Calculated properties

Task: estimate the DD-PBE0 on HSE06 geometries result for a Cl-for-O substitution adjacent to an Y-for-Zr substitution in monoclinic ZrO2 (charge +1, spin 1/2, on the O site with 3 Zr at a mean 2.09 Å, about C1 symmetry, nucleus: Zr with 7 O at 2.04 to 2.28 Å, 2.21 Å from the atom with the most spin) (remark: this charge is never the stable one; the isotropic part is numerically unsure by about 3 MHz; the isotropic part lacks core polarization).
Answer: ⁹¹Zr Fermi contact term A_iso 6.42 MHz